First-principles data

Zr3GeTe3 (R3m) | r2SCAN+rVV10 | formation enthalpy -0.93 eV/atom
Ir1 Mg2 Sn1 (F-43m, no. 216) | r²SCAN | formation enthalpy -0.26 eV/atom
Sb2 Sn2 Te5 (P-3m1, no. 164) | r²SCAN | formation enthalpy -0.19 eV/atom
C29 Hf20 O1 V20 (C2/m, no. 12), nonmagnetic calculation | r²SCAN | formation enthalpy -0.89 eV/atom
Ag16 Cr1 Hg8 O32 Si7 (P1, no. 1) | r²SCAN | formation enthalpy -1.19 eV/atom
Ho2 Mg1 O6 Ti1 (P21/c, no. 14) | HSE | formation enthalpy -3.44 eV/atom
1T-tantalum carbosulfide | vdW-DF-cx | formation enthalpy -1.03 eV/atom
Bi2 Rh1 Sr1 (Cmcm, no. 63) | r2SCAN+rVV10 | formation enthalpy -0.56 eV/atom
Cu1 Ga5 Te8 (P-42m, no. 111) | r2SCAN+rVV10 | formation enthalpy -0.36 eV/atom
Li2MgGeTe4 (I-42m) | r²SCAN | formation enthalpy -0.72 eV/atom
CaNbO4 (Imma) | HSE | formation enthalpy -2.63 eV/atom
Se6 Ta2 V1 (C2/m, no. 12) | r2SCAN+rVV10 | formation enthalpy -0.93 eV/atom
CuPt-type PdAg | r²SCAN | formation enthalpy -0.08 eV/atom
ordered Sr0.75Ca0.25V3O8 (C2/m, no. 12) | r2SCAN+U | formation enthalpy -2.63 eV/atom
Gd1 Li1 S2 (R-3m, no. 166) | r²SCAN | formation enthalpy -2.08 eV/atom
Ge2 Te3 (R-3m, no. 166) | optB86b-vdW | formation enthalpy -0.04 eV/atom
Y3PtGe2 (Pnma) | r²SCAN | formation enthalpy -1.09 eV/atom
Mn3 P4 V1 (Pm, no. 6) | r²SCAN | formation enthalpy -0.64 eV/atom
Mg1 O2 Sr1 (P3121, no. 152) | r²SCAN | formation enthalpy -2.85 eV/atom
Bi3 Cd5 O12 (P-62m, no. 189) | r²SCAN | formation enthalpy -1.09 eV/atom
Hf1 Te3 Tl2 (P21/m, no. 11) | HSE | formation enthalpy -0.69 eV/atom
Bi3 Cl1 Mn2 O6 (P2/c, no. 13) | r2SCAN+U+rVV10 | formation enthalpy -1.57 eV/atom
Cu11 Ho1 Si1 (C2/m, no. 12) | r²SCAN | formation enthalpy -0.15 eV/atom
Al1 Ge1 Mn6 (P4/mmm, no. 123) | r²SCAN | formation enthalpy -0.17 eV/atom
B2 YCd (Pm-3m) | r²SCAN | formation enthalpy -0.40 eV/atom
Lu1 Rh1 Sn1 (P-62m, no. 189) | r²SCAN | formation enthalpy -0.92 eV/atom
Ba5Nb5O17 (Immm) | GGA-PBEsol | formation enthalpy -2.99 eV/atom
Cu2 Pt3 Sr1 (P6/mmm, no. 191) | r2SCAN+rVV10 | formation enthalpy -0.56 eV/atom
Cu2ZnIn2S5 (C2221) | r²SCAN | formation enthalpy -0.71 eV/atom
C1 Sn1 Zr3 (Cmcm, no. 63) | r2SCAN+rVV10 | formation enthalpy -0.82 eV/atom
Hf2ON2 (P1) | r2SCAN+rVV10 | formation enthalpy -2.53 eV/atom
Cu1 Ga1 Te4 Zn2 (I-42m, no. 121) | r²SCAN | formation enthalpy -0.45 eV/atom